{"formula": "SrAl4", "sg": "I4/mmm", "case": "(100)-oriented surface, film thickness 4.4 Å", "xc": "PBE", "remark": "doubtful: it includes the strain energy of another functional's geometry", "specific surface energy [J m-2]": 0.91}
{"formula": "In2GaTe2Se", "sg": "P3m1", "xc": "SevenNet-l3i5 (machine-learned potential)", "volume per atom [Å³ per atom]": 28.0}
{"formula": "BaPd2SbBi", "sg": "Pmm2", "case": "(010)-oriented surface, film thickness 12.2 Å", "xc": "PBE", "vacuum work function [eV]": 3.69}
{"formula": "CdSnSi2O6", "sg": "C2/c", "case": "neutral Si-on-Cd antisite, 40-atom cell", "xc": "r2SCAN", "calculated widest DOS gap near the Fermi level EF [eV]": 2.393, "calculated energy separation between the highest filled and lowest empty states [eV]": 2.393}
{"formula": "TiSnSe", "sg": "P3m1", "case": "(11-20) surface, 8.4 Å film", "xc": "r2SCAN", "specific surface energy [J m-2]": 0.70}
{"formula": "cinnabar-type mercuric telluride", "case": "(10-10)-oriented surface, film thickness 14.9 Å", "xc": "HSE06@PBE", "calculated band gap [eV]": 1.40, "experiment": "bulk HgTe (zincblende, F-43m): band gap = 0.0 eV (298 K, zero-gap, direct)"}
{"formula": "L10 NiFe", "case": "(110)-oriented surface, film thickness 3.5 Å", "xc": "LDA", "vacuum work function [eV]": 4.71}
{"formula": "PtNi3Si4", "sg": "Pmc2_1", "case": "neutral platinum interstitial (Pt_i), 32-atom supercell, referenced to the pure elements", "xc": "PBE", "defect formation energy [eV]": 0.61}
{"formula": "Cd2HgZn2S5", "sg": "R3m", "case": "(11-20)-oriented surface, film thickness 6.0 Å", "xc": "r2SCAN", "calculated band gap [eV]": 2.24}
{"formula": "hcp lanthanum", "case": "(0001)-oriented surface, film thickness 8.9 Å", "xc": "LDA", "vacuum work function [eV]": 3.44, "experiment": "La (A3 (hexagonal), P63/mmc): work function = 3.3 eV (thermionic emission)"}
{"formula": "BSbO4", "sg": "I-4", "case": "(100)-oriented surface, film thickness 9.6 Å", "xc": "HSE06@PBE", "calculated minimum vertical band gap [eV]": 4.592}
{"formula": "M'-yttrium tantalate", "sg": "P2/c", "case": "neutral tantalum interstitial (Ta_i), 24-atom supercell, referenced to the pure elements", "xc": "MACE-MPA-0 (machine-learned potential)", "defect formation energy [eV]": 5.38}
{"formula": "Mg2CdPI2Cl", "sg": "P4/mmm", "case": "neutral chlorine vacancy defect (Vac_Cl), 28-atom supercell, referenced to the pure elements", "xc": "PBE", "defect formation energy [eV]": 2.49}
{"formula": "2H-copper(I) aluminate", "sg": "P6_3/mmc", "case": "neutral copper vacancy defect (Vac_Cu), 32-atom host supercell", "xc": "PBE", "average outward displacement of the defect's nearest neighbors [Å]": 0.049, "maximum displacement of a host atom from its unrelaxed position [Å]": 0.049}
{"formula": "Ag3Sb", "sg": "Pmm2", "xc": "r2SCAN", "density of states within about 0.4 eV of the Fermi energy [states/eV per atom]": 0.288}
{"formula": "Bi4S4ICl3", "sg": "Pm", "xc": "GLLB-SC", "harmonic mean of the directional hole effective masses [mₑ]": 0.861}
{"formula": "Sr2HfTiO6", "sg": "I4/m", "case": "P substituting for O (4-fold site), 1 in 24", "xc": "revTPSS", "net magnetic moment of the simulation cell (spin only) [μB]": 1, "largest single-site spin moment (m_max) [μB]": 0.318}
{"formula": "ScAl", "sg": "R-3m", "case": "neutral hydrogen interstitial (H_i), biaxially strained by +4.5% in the (111) plane, supercell of 32 atoms, scandium-rich", "xc": "PBE", "remark": "doubtful: it includes the strain energy of another functional's geometry", "defect formation energy [eV]": 0.06}
{"formula": "IrRhPd2", "sg": "C2/m", "case": "(010) surface, 6.8 Å film", "xc": "PBEsol", "vacuum work function [eV]": 4.86}
{"formula": "B2 NiMn", "case": "(110)-oriented surface, film thickness 4.1 Å", "xc": "PBEsol", "magnetization M [Bohr magnetons per atom]": 2.25}
{"formula": "AlIn3Sb4", "sg": "P-43m", "xc": "MS2", "E_f [eV per atom]": -0.11}
{"formula": "GaAlO3", "sg": "R-3", "case": "mercury replacing gallium (Hg_Ga), 1 of 8 replaced", "xc": "r2SCAN", "substitutional energy [eV]": 6.95}
{"formula": "cubic lead difluoride", "case": "(111)-oriented surface, film thickness 3.5 Å", "xc": "rSCAN", "remark": "doubtful: it includes the strain energy of another functional's geometry", "specific surface energy [J m-2]": 0.41}
{"formula": "Sc2SeTe2", "sg": "R3m", "xc": "PET-OMAD-S+D3(BJ) (machine-learned potential)", "volume per atom [Å³ per atom]": 25.2}